First-principles data

r²SCAN molecular dynamics run on MgO(100) with 2 F substituted for each O at 11.4 per nm², from the bare surface, recoil ejection of MgF from the surface, kick along the outward normal to the entire MgF group with the ligands it shares with neighbours, 4 Mg–F and 1 F–Mg surface bonds, Mg 0.45 Å beneath the top atom, cell area 1.41 nm², 0 K (remark: not checked against measurements) finished: estimated asymptotic outward kinetic energy of MgF for an initial recoil energy of 13.8 eV = 0.52 eV, estimated asymptotic outward kinetic energy of MgF for an initial recoil energy of 15.27 eV = 2.32 eV